First-principles data

With MACE-MPA-0 (machine-learned potential), we obtain for Ba3SnNb2O9 (P4/mmm) a formation energy per atom of -2.72 eV atom⁻¹.